Computed values

Q: What does PBE give for WNbS2Te2 (P3m1) (remark: doubtful: it includes the strain energy of another functional's geometry)?
A: The formation energy is -0.53 eV per atom.